First-principles data

Within SevenNet-l3i5 (machine-learned potential), ZrSiO4 (space group F-43m) is found to have a bulk modulus of 103 GPa. In experiments on ZrSiO4 (phase not stated), the bulk modulus is 228 GPa.
Within PET-OMAD-S (machine-learned potential), Cd5Zn3Te8 (space group Cm) is found to have a bulk modulus of 43 GPa.
dhcp Al (P63/mmc starting geometry) was studied in r2SCAN meta-GGA, where its bulk modulus equals 92 GPa. Measurements on Al (Fm-3m) find a bulk modulus of 70 GPa.
PbSnO₃ (space group Pm3̄m) (using the PbTiO₃ cell parameters) was studied in GGA-PBE, where its bulk modulus equals 234 GPa.
HfTa₃C₂N₂ (space group P3m1) was studied in SevenNet-l3i5 (machine-learned potential), where its bulk modulus equals 270 GPa.
NaGaTe2 (space group I4/mcm) (on the lattice of NaInTe2) was studied in PET-OMAD-S+D3(BJ) (machine-learned potential), where its bulk modulus equals 20 GPa.
Within TPSS, AlAs is found to have a bulk modulus of 71 GPa. Measurements on AlAs (F-43m) find a bulk modulus of 77 GPa (zincblende).
Within PET-OMAD-S (machine-learned potential), InGaAsBi (space group Pmm2) is found to have a bulk modulus of 45 GPa.
NbNiSi (space group F4̄3m) was studied in MACE-MPA-0 (machine-learned potential), where its bulk modulus equals 176 GPa.
Within PW91, RhNiAl2 (space group P4/mmm) is found to have a bulk modulus of 179 GPa.
CdZnAsI (space group R3m) was studied in PBEsol+D3, where its bulk modulus equals 36 GPa.
NbGeC₂ (space group P3m1) was studied in MACE-MPA-0 (machine-learned potential), where its bulk modulus equals 177 GPa.
β-brass (CuZn) (space group Pm-3m) was studied in GGA-PBE, where its bulk modulus equals 115 GPa. Experiment gives it a bulk modulus of 116.2 GPa (298 K, adiabatic).
HfCd₂ (space group P6₃/mmc) was studied in SevenNet-l3i5 (machine-learned potential), where its bulk modulus equals 89 GPa.
Within GGA-PBEsol, In3GaP4 (space group Amm2) is found to have a bulk modulus of 70 GPa.
Pt₂GeSi (space group P2₁/m) was studied in GGA-PBE, where its bulk modulus equals 152 GPa.